cobalt platinum nickel silicide (CoPtNi<sub>2</sub>Si<sub>5</sub>) in P3m1 by HSE06 (remark: doubtful: it includes the strain energy of another functional's geometry) => energy of formation -0.34 eV per atom
magnesium zinc tungsten nitride (MgZn<sub>2</sub>WN<sub>4</sub>) in I-42m, (1 0 0) surface plane, slab thickness = 4.7 Å by PBEsol => electron affinity 5.20 eV